Computed values

The reaction Te (adatom) + As (top layer) → Te (top layer) + As (adatom) (incorporation of an adatom) on clean InAs (110) (1.57 nm² slab cell) was studied in r2SCAN+rVV10, where its q$_{Bader}$(Te adatom) equals -0.34 e and its q$_{Bader}$(Te, top layer) equals -0.62 e.